The reaction SnCl2(g) + H* → SnHCl2* (insertion in a surface bond) at a surface Ge atom on H-passivated Ge(110) (1.36 nm² cell) was studied in r2SCAN+rVV10, where its length of the new Sn-Ge bond in the product equals 2.64 Å and its length of the new Sn-H bond in the product equals 1.71 Å.

Within HSE06 on r2SCAN geometries, the recoil ejection of Cl from the surface of Si(100)-(2×1), with one OH and one H on each dimer, and every OH on the same side of the row, then modified (OH replaced by Cl: 1.7 per nm²) (kick along the outward normal to the Cl atom, which has 1 Cl-Si bond to the surface and lies 0.10 Å below the highest atom, 1.18 nm² cell at 0 K) (remark: the same calculation in r2SCAN missed its lab check on differences between elements' cohesive energies) is found to have a frozen-atom removal energy (to take neutral Cl far away with every atom frozen) of 4.20 eV.

Within hybrid DFT (HSE06), a silicon dangling bond backed by two Si and one O near the interface of SiO₂ on Si₀.₇₅Ge₀.₂₅(001) biaxially strained to Si (0.7 Å into the Si0.75Ge0.25 from interface 2, total charge 0, reaction: Si-H + H′2 → Si-H′ + HH′) (remark: one path at one site in one model; the products have a lower arrangement; this method missed its lab check) is found to have an energy of the final state relative to the neutral passivated site alone and H2 in the gas of 0.83 eV.

Within scalar-relativistic LDA, an isolated pair of neutral He and Mg atoms (lowest electronic state found, relative to the separate atoms) (remark: not checked against measurements) is found to have an interaction energy (1.2 Å apart) of 4.828 eV, an interaction energy (1.3 Å apart) of 3.407 eV, an interaction energy (1.4 Å apart) of 2.485 eV, an interaction energy (1.5 Å apart) of 1.867 eV, an interaction energy (1.6 Å apart) of 1.437 eV and an interaction energy (1.8 Å apart) of 0.891 eV.

Within DFT (r2SCAN), the Si adatom on the Ir/Si-terminated (010) surface of MnP-type IrSi (ideal cut) (remark: this method missed its lab check on pure metals' adatoms; the perfect crystal would probably distort at 0 K; this ideal face wouldn't be stable in equilibrium; the crystal distorts easily, so it may depend on the cell) is found to have a migration barrier (along [100]) of 0.72 eV and a migration barrier (across [100]) of 1.00 eV.

The Ga(Nb) defect in B-diniobium pentoxide (space group C2/c) was studied in DFT (r2SCAN), where its unpaired electrons (charge 0) equals 0.0, its unpaired electrons (charge -1) equals 1 and its unpaired electrons (charge -2) equals 0.0.

A surface O atom (bonded to Si, and to Zr of the adsorbate; 0.4 Å below the adsorbate-free surface's top heavy atom) beside reacted Zr(NEtMe)4 (split into C9H24N3Zr (on O and Si) and C3H8N (on Si)) on dried amorphous SiO₂ substrate with exposed, strained silicon sites and 1.4 × 10¹⁴ free OH groups per cm² (coverage 0.69 per nm²) was studied in r2SCAN+rVV10 (remark: one small patch, and a learned potential made the glass; the surface is metastable, as it has a lower form; other products may be lower), where its bond length O-Si equals 1.60 Å and its bond length O-Zr (to the adsorbate) equals 2.05 Å.

An O atom (neighbours Ga at 1.84 Å (which has 4 O), In at 2.11 Å (5 O), In at 2.16 Å (5 O)) in non-crystalline In–Ga–Zn oxide with [In]:[Ga]:[Zn] = 2:2:1 (defect-free, quenched sample 4, 1 eV broadening, energy scale calibrated to ZnO's measured peak) was studied in LAK with a full core hole on r2SCAN geometries (remark: such values missed their lab check; a learned potential made the glass), where its onset of the O K-edge absorption (where the cross-section reaches 0.25 Mb) equals 531.74 eV, its centroid of the O K-edge absorption (over 528 to 548 eV) equals 538.50 eV, its peak energy of the O K-edge absorption (1st of 2 peaks) equals 534.6 eV and its peak energy of the O K-edge absorption (2nd of 2 peaks) equals 536.7 eV.

the reaction AlH* → Al* + H* on Al/Ir-terminated IrAl(110) was studied in optB88-vdW//rev-vdW-DF2 (remark: the same calculation in rev-vdW-DF2 missed its lab check; an earlier saddle may be higher; only an estimate, as no saddle converged), where its activation barrier from the adsorbed reactant equals 0.44 eV.

Within PBEsol ΔSCF on r2SCAN+rVV10 geometries, a Si atom (bonded to 3 H and N) of intact adsorbed SiH3(NiPr2) on Mo(110) surface with a 1/2 ML (2×1) oxygen overlayer in threefold sites (coverage 0.89 per nm²) (remark: its lab check passed, but had no case like this; at best metastable, as a reacted form is lower) is found to have a core-level Si 2p3/2 binding energy (from the Fermi level, calibrated to one measured line) of 100.60 eV.

Within ωB97X-D3(BJ), gaseous SCl3 (name: sulfur trichloride) is found to have a shortest S-Cl distance (center to ligand) of 1.991 Å, a longest S-Cl distance (center to ligand) of 2.154 Å, a smallest Cl-S-Cl angle of 97 degrees and a largest Cl-S-Cl angle of 144 degrees.

the gas-phase ion-pair formation e⁻ + Si(O)HBr → SiOBr⁺ + H⁻ + e⁻ was studied in B2GP-PLYP-D3(BJ)//ωB97X-D3(BJ) (remark: not checked against measurements), where its thermochemical threshold energy at 0 K equals 11.89 eV.

An In atom (bonded to 5 O at 2.07 to 2.32 Å) (the lower in coupling of 2 such) in a-In₂O₃ (defect-free, quenched sample 2) was studied in DFT (r2SCAN) (remark: such values missed their lab check, which had only other elements; a learned potential made the glass), where its quadrupole coupling C_Q of ¹¹⁵In equals -223 MHz and its field-gradient asymmetry η equals 0.68.

the reaction Mo(N(CH3)2)(NH2)* → Mo(HN(CH3)2)(NH)* on Mo/N-terminated β-Mo2N(001) was studied in rev-vdW-DF2 (remark: this method missed its lab check), where its activation barrier from the adsorbed reactant equals 2.04 eV.

the gas-phase electron–FSO₃H collision process yielding the HOSFO⁺ fragment ion, a neutral O atom and 2 free electrons (parent molecule: fluorosulfonic acid) was studied in r2SCAN-D4//ωB97X-D3(BJ) (remark: not checked against measurements), where its thermochemical threshold energy at 0 K equals 15.38 eV.

Within RPBE//rev-vdW-DF2, adsorbed CH₃CH₂CHCH₂ on Ru(10-15) (remark: the same calculation in rev-vdW-DF2 missed its lab check on binding energies) is found to have a harmonic free energy of adsorption at 10 Pa (200 °C) of 0.42 eV, a harmonic free energy of adsorption at 10 Pa (300 °C) of 0.69 eV and a harmonic free energy of adsorption at 10 Pa (400 °C) of 0.96 eV.